Computed values

compound  symmetry  case  theory  ground-state Bader charge of As [e]  change in As Bader charge relative to the perfect crystal [e]
zinc-blende GaAs  No. 216  nitrogen–vacancy defect pair (NAs–VAs), charge +3, atom: As with 4 Ga at 2.45 to 2.51 Å, 3.9 Å from the defect  r²SCAN  -0.66  0.01